Simulation summary

Task: estimate the DFT-HSE06 result for a (100)-oriented surface of ordered Mg0.2Zn0.8Se (I-4) (9.0-Å-thick slab).
Answer: calculated smallest direct gap 2.224 eV

Task: estimate the r²SCAN+D3(BJ)-ATM result for a (10-11)-oriented surface of La2Pd6Sn (P-3m1) (7.7-Å-thick slab).
Answer: surface energy 1.3 J/m²